Sc2O (space group No. 186), keeping the Sc2N lattice; HSEsol; computed bandgap energy: 0.00 eV
ordered MgS0.75Te0.25 (space group No. 160); LDA; ΔEf: -1.23 eV atom⁻¹
half-Heusler YPdSb (space group F-43m); GGA-PBEsol; atomic volume: 23.0 A^3/atom
ordered CdSnAs0.5Sb1.5 (space group No. 5), +3% axial strain in the [100] direction; SevenNet-l3i5 (machine-learned potential); atomic volume: 34.8 A^3/atom
Ag2ZnSnS4 (space group Pc), -0.75% biaxial strain in the (001) plane; PBEsol+D3; computed minimum direct band gap: 0.619 eV
Fe4ZrSi3 (space group No. 123); r²SCAN; lowest optical phonon frequency at Γ (imaginary shown as negative): 183.1 1/cm
Zr2Co2Cu (space group No. 71); AM05; electronic density of states near the Fermi level (within about 0.2 eV): 0.926 states/eV per atom
AgInGeO4 (space group No. 82); r²SCAN; ρ_calc: 5.197 g cm⁻³; average nearest-neighbor distance: 1.885 Å; length of lattice vector a: 5.429 Å; unit cell dimension c: 7.790 Å; average distance from the In site to its 4 nearest neighbors: 2.051 Å
K2SnHfTe2Se2 (space group P2/m); mBEEF (remark: doubtful); average electron effective mass: 0.69 m₀
NaMoGa2F6 (space group Fm-3m); HISS; atomic volume: 15.5 A^3/atom
TiSn3S3Se5 (space group No. 156); HSE; computed bandgap energy: 1.02 eV
RbZnScBr6 (space group No. 149); PET-OMAD-S (machine-learned potential); atomic volume: 33.6 A^3/atom
VNbP2 (space group No. 164); HSE; computed bandgap energy: 0.00 eV
Ba2V3O9 (space group No. 4), +1% biaxial strain parallel to (001); SevenNet-0 (machine-learned potential); lowest optical phonon frequency at Γ (imaginary shown as negative): 46.16 1/cm
BaGa3Si (space group No. 107); PET-MAD-S 1.6 (machine-learned potential); single-crystal elastic constant C44: 42.82 GPa; polycrystalline Poisson's ratio ν (Hill average): 0.281; speed of sound (longitudinal, polycrystalline): 3.937 km s⁻¹; shear sound speed (polycrystalline): 2.171 km s⁻¹; Debye temperature (elastic): 257.9 K
Al2B3N5 (space group No. 160), -1.5% biaxial strain parallel to (0001); DD-RSH-CAM; computed minimum direct band gap: 5.931 eV